DFT results

## cyclo[C(CH2CH3)CH2CH2CH2CH2]* + * → cyclo[C(CH2CH3)CH2CH2CH2CH]* + H* over Ru(10-11)
harmonic transition-state theory on r2SCAN+rVV10//rev-vdW-DF2 results
remark: the same calculation in rev-vdW-DF2 missed its lab check on barriers
log10 of the forward rate coefficient in s⁻¹ at 200 °C: 13.0
log10 of the forward rate coefficient in s⁻¹ at 300 °C: 13.1
log10 of the forward rate coefficient in s⁻¹ at 400 °C: 13.1
lg(k_rev/s⁻¹) at 300 °C, site-normalised, unit coverages: 5.0

## bare Mo(110), surface Mo atom (bonded to 10 Mo, and to S of the adsorbate; level with the adsorbate-free surface's top heavy atom; one of 3 alike) beside reacted H2S (split into S (on Mo) and 2 × H (on Mo)), coverage 0.89 per nm²
r2SCAN on r2SCAN+rVV10 geometries results
remark: other products may be lower
ground-state Bader charge of Mo: 0.18 e
Bader charge on core-ionised Mo, counting the hole's positive charge: -0.27 e